First-principles data

CCSD(T) with measured sublimation enthalpies and rev-vdW-DF2's formation energy of the solid gives the reaction TiCpCl3(g) + 7/2 SiH3N(CH3)2(g) → TiSi2(s) + CpH(g) + 7/2 CH3NCH2(g) + 3/2 SiCl2(g) + 13/2 H2(g) a reaction enthalpy at 298 K of 7.08 eV.

ωB97M(2) with measured sublimation enthalpies gives the reaction of WBr5(g) with 5/4 SiH4(g) to give W(s), 5/4 SiBr4(g) and 5/2 H2(g) (remark: the same calculation in ωB97M-V missed its lab check) a reaction enthalpy at 298 K of -3.07 eV.

ωB97M(2) with measured sublimation enthalpies predicts that the reaction IrCp(CO)2(g) + 9/5 N2H4(g) → Ir(s) + 18/5 HCN(g) + 2 CO(g) + 3/2 H2(g) + 7/5 CH4(g) (remark: the same calculation in ωB97M-V missed its lab check) has a reaction enthalpy at 298 K of 2.28 eV.

CCSD(T) with measured sublimation enthalpies predicts that MoF6(g) + 3/2 Si2H6(g) → Mo(s) + 3 SiF2(g) + 9/2 H2(g) has a reaction enthalpy at 298 K of -4.55 eV.